| compound | space group | system | method | result |
|---|---|---|---|---|
| orthorhombic BeSiN2 | #33 | manganese at the beryllium position (MnBe), 1 in every 8 substituted | hybrid DFT (HSE06) | theoretical width of the largest electronic gap close to EF 4.587 eV; theoretical gap between the highest occupied and lowest unoccupied levels 4.587 eV; total spin magnetic moment of the cell 5 μB; maximum local spin moment 4.051 μB |
| CaIrO3-type MgGeO3 | - | silicon at the oxygen position (SiO) (4-fold site), 1 in every 30 substituted | hybrid DFT (HSE06) | lattice parameter a 2.823 Å; cell parameter along the b axis 9.681 Å; cell parameter along the c axis 7.152 Å; mean dopant–neighbour distance over the 4 closest atoms 2.211 Å; relative change in volume per atom 7.581 % |